Calculated properties

r²SCAN gives amorphous InGaZnO4 (quenching rate = 3 K/ps) with one O atom replaced by N (O site originally coordinated by Zn (1.99 Å) and two In (2.03 and 2.05 Å)) (remark: a learned potential made the glass; not checked against measurements, and a related check on crystals missed; the RPA puts such levels lower in energy; one site in one model) a transition level below conduction band (+1/-1) of 0.83 eV.
RPBE on rescaled rev-vdW-DF2 geometries predicts that atomic P on the Al-terminated γ-TiAl(110) surface (indices of the four-atom cell, 1.5 P atoms/nm², most stable site) (remark: the same calculation in rev-vdW-DF2 missed its lab check on pure metals) has an adsorption energy (P taken from gaseous PH3 minus 3/2 H2, negative if exothermic) of -1.13 eV.